Within r2SCAN+rVV10, the (0001) surface of rhombohedral CdSn2As2 (R-3m) is found to have a surface formation energy of 0.51 J/m^2.